| compound | space group | case | theory | remark | result |
|---|---|---|---|---|---|
| amorphous In-Zn-O with In:Zn = 1:3 | - | Zn atom (bonded to 4 O; 3.60 Å from the defect) at interstitial H (charge +1; as a hydroxyl; nearest metals Zn at 2.4 Å, Zn at 2.5 Å, In at 2.6 Å, In at 2.7 Å and In at 2.7 Å) | HSE06 on r²SCAN geometries | such values missed their lab check; a learned potential made the glass | C_Q (e²qQ/h) of ⁶⁷Zn 20.3 MHz |
| bare Si₀.₅Ge₀.₅(100) slab with surface dimers buckled in a p(2 × 2) pattern | - | C atom (bonded to 3 H and Al; one of 2 alike) of intact adsorbed AlMe2Cl, adsorbed at an areal density of 0.82/nm² | r²SCAN+rVV10 | one random arrangement of the alloy; at best metastable, as a reacted form is lower | bond length d(C-H) 1.09 Å; bond length d(C-Al) 1.95 Å; perpendicular height above the outermost heavy atom of the adsorbate-free substrate 3.4 Å |
| Ni(iPr-amd)2 adsorbed on Al/Ni-terminated NiAl(110) precovered with 4.9 C2H5 per nm² | - | 1.64 nm² cell, iPr-amd: N,N'-diisopropylacetamidinate | rev-vdW-DF2 | this method missed its lab check on clean surfaces | binding energy to the surface (negative if bound) -0.93 eV |
| amorphous In-Zn-O with In:Zn = 2:1 | - | O atom (neighbours Zn at 1.96 Å (which has 4 O), Zn at 2.01 Å (4 O), Zn at 2.09 Å (3 O), In at 2.11 Å (5 O); 2.73 Å from the defect) at an O vacancy holding one H (charge -1; as H on metal; the missing O was bonded to 2 In and 2 Zn; nearest metals Zn at 1.8 Å, In at 1.8 Å, Zn at 2.3 Å, In at 2.3 Å and Zn at 3.3 Å) | HSE06 on r²SCAN geometries | such values missed their lab check; a learned potential made the glass; the structure isn't a minimum in HSE06; it may ionize in a larger cell; metals trap two of the electrons, and in HSE06 such forms are almost never as stable as charge +1 | ¹⁷O quadrupolar coupling constant C_Q 1.35 MHz; electric-field-gradient (EFG) asymmetry η 0.41 |
| sapphire (Al₂O₃) | - | Ptᵢ defect, charge -1, spin 1/2, about C1 symmetry, nucleus: O with 3 Al at 1.78 to 1.89 Å and 1 Pt at 2.24 Å, 2.24 Å from the atom with the most spin | DD-PBE0 on HSE06 geometries | this charge is never the stable one | isotropic ¹⁷O HFCC -137 MHz; ¹⁷O anisotropic HFCC A_aniso (A∥ = A_iso + 2A_aniso) -17.5 MHz; eQV_zz/h at the ¹⁷O nucleus -1.54 MHz; integrated spin magnetization in the atom's Voronoi volume 0.108 electrons |
| Ta | Im-3m | Os on Ta's site | PBEsol on r²SCAN geometries | not checked against measurements | solution energy of Os relative to bulk Os -1.19 eV |
| hexagonal Ru | P6₃/mmc, #194 | interstitial carbon atom paired with a substitutional sulfur atom on the ruthenium site, supercell size: 96 sites | RPBE on rescaled r²SCAN geometries | not checked against measurements; the interaction reaches far, so further shells and periodic images may matter; only an order of magnitude, with no vibrational entropy | log₁₀ K_pair at 100 °C (dilute-limit equilibrium ratio of pair concentration to the product of isolated-solute concentrations, all per host atom) 6.8; log₁₀ K_pair at 400 °C (dilute-limit equilibrium ratio of pair concentration to the product of isolated-solute concentrations, all per host atom) 4.1 |
| orthorhombic HfO₂ | Pca2₁, #29 | Al_{Hf}–Si_{Hf} center, charge -1, C1 symmetry, local vibrational mode: the 2nd highest of 3, mainly a stretch of O-Si | PBEsol at r²SCAN's lattice | its lab check passed, but had no case like this | ν_harm 860 cm-1 |
| Si–O bond cleavage in SiF₃-OSiH₃ (a cluster model of SiO₂) by OH⁻ in aqueous solution | - | explicit solvation by 4 further H2O, 1 mol dm⁻³ etchant, by an associative mechanism | ωB97M-V/C-PCM//B3LYP-D4 | this method missed its lab check | Gibbs energy change from the separated reactants to the fifth transition state (Si–O bond rupture) at 25 °C -31.4 kJ/mol; free energy of the product complex with respect to the isolated reactants at 25 °C -69.9 kJ/mol |
| the reaction cyclo[C(CH2)CHCHCHCH]* → cyclo[C(CH2)CCHCHCH]* + H* on Si-terminated ZrSi2(021) (axes c < a < b) | - | - | harmonic transition-state theory on r²SCAN+rVV10//rev-vdW-DF2 | the same calculation in rev-vdW-DF2 missed its lab check on barriers | log10 of the forward rate constant in s⁻¹ at 200 °C 5.0; log10 of the forward rate constant in s⁻¹ at 300 °C 6.4; log10 of the forward rate constant in s⁻¹ at 400 °C 7.4; log10 of the site-normalized backward rate constant in s⁻¹ at unit coverages, 300 °C 2.5; log10 γ at 300 °C, γ = reaction probability per gas-surface collision 0.0 |
| beta-Ga2O3 | C2/m | Cl on O's site next to Zn on Ga's site, charge +1, spin 1/2, on the Ga site with 4 O at a mean 1.84 Å and the O site with 3 Ga at a mean 1.91 Å, about C1 symmetry, nucleus: O with 3 Ga at 1.88 to 2.08 Å, 2.34 Å from the atom with the most spin | HSE | - | p-orbital spin population in the atom's PAW sphere 0.277 electrons |
| wurtzite GaN | P63mc | Be on Ga's site next to Zn on Ga's site, charge -1, spin 1/2, about C1 symmetry, nucleus: Ga with 4 N at 1.95 to 1.97 Å, 4.59 Å from the atom with the most spin | r²SCAN on HSE06 geometries | the isotropic part lacks core polarization; in a test radical the isotropic part was over 25% off the all-electron value | ⁶⁹Ga isotropic hyperfine coupling 0.25 MHz; ⁶⁹Ga anisotropic hyperfine parameter b (A∥ = a + 2b) 4.80 MHz |
| Ti2AlN | P63/mmc | interstitial C, C takes a site of N and pushes that atom out, under 1 bar each of CH4 and H2, if no compound forms | r²SCAN+rVV10 on rescaled r²SCAN geometries | not checked against measurements; the lowest interstitial has a host atom off its site, which may take a high barrier to reach; in the undisturbed crystal it would dissolve less, bind to vacancies more strongly and perhaps move faster | log10 of the carbon solubility (atoms per host atom) at 100 °C -11.0; log10 of the carbon solubility (atoms per host atom) at 400 °C -3.7 |
| tetragonal (P42/nmc) Hf0.5Zr0.5O2 with Al on 6.25% of the cation sites and Ta on 6.25% of the cation sites | - | clamped to the polar phase's (001) plane at 0% biaxial strain, in its own lowest orientation, one quasi-random Hf14Zr14Al2Ta2O64 cell | HSE06 on r²SCAN+rVV10 geometries | the same calculation in r2SCAN+rVV10 missed its lab check; the tetragonal cell is distorted, and is tetragonal only on average | relative energy (polar Pca2_1 film = 0) 15.8 meV per formula unit |
| encounter complex in the gas-phase protolytic reaction of Al(C₂H₅)₃ with CH₃SH yielding Al(C₂H₅)₂(CH₃S) and C₂H₆ | - | spin-zero state | ωB97X-D3(BJ) | - | Al–C distance (bond broken in the reaction) 1.98 Å; Al-C Mayer bond order (bond broken by the reaction) 1.01; H–S distance (bond broken in the reaction) 1.34 Å; H-S Mayer bond order (bond broken by the reaction) 0.94; d(Al–S) for the bond formed by the reaction 2.51 Å; Mayer bond order of the new Al–S bond made by the reaction 0.43 |
| gaseous SiMe(OMe)3 | - | name: trimethoxy(methyl)silane | G0W0@ωB97X-D3(BJ)//ωB97X-D3(BJ) | - | vertical ionization energy from occupied level 7 (counted from the HOMO, degenerate levels as one) 14.2 eV; vertical ionization energy from occupied level 8 (counted from the HOMO, degenerate levels as one) 15.1 eV; vertical ionization energy from occupied level 9 (counted from the HOMO, degenerate levels as one) 15.3 eV; vertical ionization energy from occupied level 10 (counted from the HOMO, degenerate levels as one) 15.5 eV; vertical ionization energy from occupied level 11 (counted from the HOMO, degenerate levels as one) 15.9 eV; vertical ionization energy from occupied level 12 (counted from the HOMO, degenerate levels as one) 16.6 eV |
| amorphous Ga-Zn oxide (Ga:Zn = 2:1) | - | Ga atom (bonded to 5 O; to 4 O without the defect; 2.40 Å from the defect) at interstitial H (charge +1; as a hydroxyl; nearest metals Ga at 2.3 Å, Ga at 2.4 Å, Ga at 2.6 Å, Ga at 3.3 Å and Ga at 3.3 Å) | HSE06 on r²SCAN geometries | such values missed their lab check; a learned potential made the glass | ⁷¹Ga quadrupolar coupling constant C_Q -11.3 MHz |
| adsorbate-free Co(0001) | - | surface Co atom (bonded to 9 Co, and to Cl of the adsorbate; 0.1 Å above the adsorbate-free surface's top heavy atom; one of 2 alike) beside the adsorbed product of the step BCl3 → BCl2* + Cl*, adsorbed at an areal density of 1.19/nm² | PBEsol ΔSCF on r²SCAN+rVV10 geometries | its lab check passed, but had no case like this; the product may have lower forms; about the mean of a spin-split line | XPS chemical shift of Co 2p3/2 from the substrate component -0.19 eV |
| solid Au2(C10H17N2)2 (C10H17N2 has SMILES CC1(C)CC2CC(C)(C)[N-]C2=N1) | - | crystalline molecular solid, Pbca phase, Z = 4 per primitive cell | PBE0-D4//rev-vdW-DF2 | the same calculation in rev-vdW-DF2 missed its lab check on differences between like compounds; melting and decomposition are ignored; this method overstates metal-organics' vapor pressures, on average over tenfold | log10 of the 25 °C saturation vapor pressure in Pa -8.3; log10 of the 250 °C saturation vapor pressure in Pa 2.4; log10 of the 300 °C saturation vapor pressure in Pa 3.7; log10 of the 350 °C saturation vapor pressure in Pa 4.7; sublimation temperature at 1 Torr vapor pressure 512 K |
| AlN | - | V_{Al}–V_{N} center, spin-polarized, total moment 0 μB at charge state +2 and 1 μB at charge state +1 | HISS | the spin is unsure; may be a broken-symmetry spin state; such barriers missed their lab check, and real ones can be far lower | hole capture barrier from Marcus theory (initial charge state +1) 0.19 eV |
| monoclinic ZrO2 | P21/c | C on O's site next to Nb on Zr's site, in its lowest form at each charge | HSE | not checked against measurements | defect relaxation volume in charge state +3 at EF = E_VBM 1.9 Å3; trace of the relaxation volume tensor for q = +3, EF at the CBM 0.2 Å3; rate of change of the formation energy with equibiaxial tensile strain in (001), charge +3, Fermi level at the top of the valence band 47 meV/%; strain derivative of the defect formation energy under uniaxial tension along [100], charge state +3, Fermi level at the VBM 31 meV/% |
| an O vacancy near the interface of amorphous Al2O3 on β-Ga2O3(-201) | - | 5.0 Å into the amorphous Al2O3 from interface 1, at a site bonded to 3 Al | HISS | one site in one model; a lower structure may be missing; the same calculation in HSE06 missed its lab check | effective correlation energy U_eff at charge state +1 -0.91 eV |
| adsorbate-free Mo(110) | - | C atom (bonded to 3 H and C; one of 8 alike) of intact adsorbed Ta(NtBu)(NEt2)3, adsorbed at an areal density of 0.65/nm² | r²SCAN on r²SCAN+rVV10 geometries | the hole is probably overscreened in this small cell; a charge-transfer final state, so the main line may lie higher | atoms-in-molecules (AIM) charge on C with the core vacancy present and its charge counted -1.08 e; Bader electron gain ΔN of the adsorbate in response to core ionization (overestimates the transferred charge) 0.66 |
| α-Sb₂Te₃ | - | Ba_{Sb} defect, chemical potentials referenced to the elemental phases | r²SCAN+rVV10 with HSE06 band edges | an unsure finite-size correction; not checked against measurements | defect formation energy at mid-gap -3.12 eV; equilibrium charge state for a mid-gap Fermi level -1 e |